First-principles data

davemaoite (monocalcium silicate) (Pm-3m), palladium-for-calcium substitution (Pd_Ca), 25% Pd substitution / evGW0@r²SCAN (remark: doubtful: the cells may differ in a second way, such as a distortion that only some of them made, so their differences needn't come from the stated change) / theoretical maximum gap around the Fermi energy: 3.585 eV / theoretical energy gap between occupied and unoccupied states: 3.585 eV
WSeTe (Pmmn), Bi substituting for Se, 1 in 8 / DFT-LDA / theoretical maximum gap around the Fermi energy: 0.451 eV / theoretical energy gap between occupied and unoccupied states: 0.000 eV
FeNNi2Pd (P4/mmm), phosphorus-for-nitrogen substitution (P_N), 1-in-6 replacement / r²SCAN / density of electronic states g(E) within roughly 0.4 eV on either side of the Fermi level: 0.721 states/eV per atom / spin polarization near the Fermi level: -46.44 % / total magnetization of the cell: 22.82 Bohr magnetons / maximum local spin moment: 3.083 Bohr magnetons
TaW2 (I4/mmm), titanium-for-tungsten substitution (Ti_W), 1-in-18 replacement / GGA-PBEsol / density of electronic states g(E) within roughly 0.4 eV on either side of the Fermi level: 0.591 states/eV per atom
Hf3P (I-4), (110) slab, slab thickness = 15.0 Å / MACE-MPA-0 (machine-learned potential) / surface energy: 1.8 J/m^2
MgTi2Zr3 (P4/mmm), (110) slab, slab thickness = 4.3 Å / DFT-LDA (remark: doubtful: it includes the strain energy of another functional's geometry) / surface energy: 1.7 J/m^2
Cu2PdTi2 (P4/nmm), (110) slab, slab thickness = 6.7 Å / r²SCAN / mean nearest-neighbor separation: 2.544 angstrom / slab thickness between the outermost nuclei: 4.579 angstrom / minimum distance between any two atoms: 2.482 angstrom
AlAs3In2 (Pm), iron-for-aluminum substitution (Fe_Al) (site 1 of 2), 1-in-4 replacement / GGA-PBEsol (remark: doubtful: the moment doesn't fit the electron count, so bands are partly filled on this k-mesh) / total magnetization of the cell: 3.774 Bohr magnetons / maximum local spin moment: 2.957 Bohr magnetons
Al3CoCu2Hf2Zr (Amm2), (010) slab, slab thickness = 5.6 Å / HSE (remark: doubtful: it includes the strain energy of another functional's geometry) / surface energy: 2.1 J/m^2
STeW (P6_3mc), sheet, 2-layer-thick film / optB88-vdW / energy of cleavage: 0.6 J/m^2
Au4BiPd4, (100) film, thickness ≈ 9 Å, indices referred to the ordered cell, Li substituted for the outermost Au / HISS / work function: 3.9 eV
IrNi (R-3m), (10-10) slab, slab thickness = 3.8 Å / HSE / density of electronic states g(E) within roughly 0.2 eV on either side of the Fermi level: 0.479 states/eV per atom / spin polarization near the Fermi level: -14.30 % / maximum local spin moment: 1.256 Bohr magnetons
C2InSbV4 (P-6m2) / r²SCAN / density of electronic states g(E) within roughly 0.2 eV on either side of the Fermi level: 0.687 states/eV per atom
K2TlPO4 (Imm2), (100) surface, 8.5 Å film / HISS / theoretical band gap: 4.0 eV
Cu3Au-type MnNi3, beryllium-for-nickel substitution (Be_Ni), 1-in-24 replacement / PBEsol+DMFT / maximum long-time d-shell magnetic moment in the paramagnetic phase: 3.339 Bohr magnetons / maximum short-time (τ = 0) d-shell moment: 3.541 Bohr magnetons
Hf2Ru (P4/mmm), (101) slab, slab thickness = 12.3 Å / optPBE-vdW (remark: doubtful: it includes the strain energy of another functional's geometry) / surface energy: 2.3 J/m^2
W5Mo5Ge6 (P1), neutral W-on-Mo antisite (6-fold site), 32-atom cell / GGA-PBEsol / density of electronic states g(E) within roughly 0.4 eV on either side of the Fermi level: 0.644 states/eV per atom
Ag4BaZn4 (I4/m) / SG4 / theoretical band gap: 0.0 eV
BaBe2N2 (I4/mcm) / HSE / theoretical band gap: 2.3 eV
MgMoPt6 (P4/mmm), neutral vacancy on the platinum sublattice (V_Pt) (next to 4 Mo and 8 Pt), 32 atoms per supercell, pure elements as reference / GGA-PBEsol / formation energy: 1.8 eV
Ba2CaS3 (Immm) / HSE / heat of formation: -2.2 eV atom⁻¹
In2La6N (Fm-3m) / GGA-PBEsol / isotropic Poisson ratio (VRH): 0.235 / longitudinal acoustic velocity (polycrystalline average): 3.363 km/s / shear sound speed (polycrystalline): 1.978 km/s / θD from the mean sound velocity: 213.6 K
Cu2SnTe3 (Cm), sulfur-for-tellurium substitution (S_Te) (next to 3 Cu and 1 Sn), 1-in-15 replacement / mBEEF (remark: doubtful: it includes the strain energy of another functional's geometry) / substitution energy E_sub: -0.1 eV
Fe4MgTi (F-43m), manganese-for-titanium substitution (Mn_Ti), 1-in-4 replacement / PBEsol+DMFT / maximum long-time d-shell magnetic moment in the paramagnetic phase: 3.578 Bohr magnetons / maximum short-time (τ = 0) d-shell moment: 3.724 Bohr magnetons